Hf₅Ti₂C₇ in P-1, triclinic, neutral interstitial C, pure-element reservoirs, 42-atom supercell by DFT (LDA) (remark: doubtful: it includes the strain energy of another functional's geometry) → E_form 1.89 eV